Calculated properties

Task: estimate the SCAN result for manganese sulfide in R-3m, No. 166.
Answer: largest single-site spin moment (m_max) 4.349 μ_B
In experiments on MnS (α, Fm-3m), the ordered moment is 5 μB (for Mn, 4.2 K).

Q: What does vdW-DF give for InFeO3 in R32, No. 155?
A: The largest single-site spin moment (m_max) is 3.812 μ_B.

Task: estimate the DFT (PBEsol) result for a two-dimensional structure of chromium sulfide bromide.
Answer: largest single-site spin moment (m_max) 2.920 μ_B

Q: What does r2SCAN meta-GGA give for a neutral zinc vacancy defect in MgZnO2 in C2/m, No. 12 (48 atoms per supercell)?
A: The largest single-site spin moment (m_max) is 0.144 μ_B.